Crystal  Case  Theory  Remark  Energy required to break the bond at T = 0 K [eV]
gas-phase dissociation NbCl5(NCMe) → NbCl4(NCMe) + Cl  NCMe: acetonitrile  r2SCAN-D4//ωB97X-D3(BJ)  not checked against measurements  3.07
the gas-phase dissociation CoCp(CO)(NCMe) → Co(CO)(NCMe) + Cp  NCMe: acetonitrile  PBE0-D3(BJ)//ωB97X-D3(BJ)  not checked against measurements; a ground state's spin is unsure  2.67
the gas-phase dissociation Nb(CF3)Cl4 → NbCl4 + CF3  -  PBE0-D3(BJ)//ωB97X-D3(BJ)  not checked against measurements  1.34
gas-phase dissociation BMe2(dmp) → BMe2 + dmp  dmp: 3-dimethylaminopropyl  r2SCAN-D4//ωB97X-D3(BJ)  not checked against measurements  4.48